HSE06 run on rhombohedral perovskite LaAlO3, silicon at an interstitial site, chemical potentials referenced to the elemental phases (remark: a lower state may be missing; not checked against measurements) finished: defect formation enthalpy with the Fermi energy at midgap = 4.73 eV, energetically most favorable charge state, Fermi level halfway between VBM and CBM = 4 e, formation energy (charge +4, Fermi level at VBM) = -6.23 eV, formation energy (charge +2, Fermi level at VBM) = 0.66 eV, formation energy (charge +1, Fermi level at VBM) = 4.98 eV, formation energy (charge 0, Fermi level at VBM) = 9.39 eV
HSE06 run on ordered In0.25Al0.75P (P-43m, #215), substitutional gadolinium on the indium site, atomically ordered alloy, each species in equilibrium with its pure elemental phase (remark: the guest's 4f shell is frozen; not checked against measurements) finished: defect formation enthalpy with the Fermi energy at midgap = -0.77 eV, energetically most favorable charge state, Fermi level halfway between VBM and CBM = 0.00 e, formation energy (charge 0, Fermi level at VBM) = -0.77 eV
rev-vdW-DF2 with HSE06 band edges run on ordered Ga0.875Al0.125As (F-43m, #216), substitutional tantalum on the gallium site, atomically ordered alloy, substitution at the 4a Wyckoff site, 4 neighbouring As atoms, average site–As distance 2.46 Å, atoms exchanged with the pure elements (remark: not checked against measurements) finished: defect formation enthalpy with the Fermi energy at midgap = 2.59 eV, energetically most favorable charge state, Fermi level halfway between VBM and CBM = 1 e
rev-vdW-DF2 with HSE06 band edges run on ordered AlSb0.75As0.25 (P-43m, #215), carbon at an interstitial site, atomically ordered alloy, each species in equilibrium with its pure elemental phase (remark: a lower state may be missing; not checked against measurements) finished: defect formation enthalpy with the Fermi energy at midgap = 3.69 eV, energetically most favorable charge state, Fermi level halfway between VBM and CBM = 0.00 e